Si(001)-(2×1) with all other surface sites capped by H, reaction SiHCl3(g) → SiHCl2* + Cl* (dissociative adsorption) at neighbouring atoms of two dimers in one row (bare Si and bare Si), 2.36 nm² cell / RPBE//r²SCAN+rVV10 (remark: r2SCAN+rVV10 missed its lab check on barriers) / activation barrier (from the adsorbed state): 0.29 eV / transition-state energy (relative to the separated reactants): 0.54 eV / reverse barrier: 2.35 eV / overall barrier (largest rise from any state to a later one): 0.54 eV
amorphous SiO2 film surface with an areal OH density of 4.1/nm², reaction FC6H4NH2 → C6H5FN* + H* (by N-H scission, opening one of the surface's Si-O bonds), 1.45 nm² cell / optB88-vdW//r²SCAN+rVV10 (remark: r2SCAN+rVV10 missed its lab check on barriers; one patch of a glass that a learned potential made; the slab has a lower form) / activation barrier (from the adsorbed state): 1.83 eV / transition-state energy (relative to the separated reactants): 0.49 eV